DFT results

## underdense amorphous InGaZnO₄ of density 5.24 g/cm³, O atom (bonded to 3 Ga; 3.20 Å from the defect) at an O vacancy (charge +2; the missing O was bonded to 1 In, 1 Ga and 1 Zn; nearest metals In at 2.6 Å, Zn at 2.9 Å and Zn at 3.4 Å)
HSE06 on r²SCAN geometries results
remark: such values missed their lab check; a learned potential made the glass; includes a lasting rearrangement of the glass
¹⁷O NMR quadrupolar coupling parameter C_Q: 4.31 MHz